First-principles data

[RPBE//r2SCAN+rVV10] 4H-SiC(000-1), otherwise H-terminated, reaction CH3* → CH3(g) (desorption of a radical) at a surface C atom, a neighbouring C bears H, 0.98 nm² cell (remark: not checked against measurements): energy change on desorption = 3.22 eV
[HSE06-D3(BJ)//r2SCAN+rVV10] otherwise clean GaAs(110) surface, reaction Ga(CH3)2* → GaCH3* + CH3(g) (desorption of a radical) at a surface As atom, 1.35 nm² cell (remark: not checked against measurements; includes a rearrangement of the surface): energy change on desorption = 2.89 eV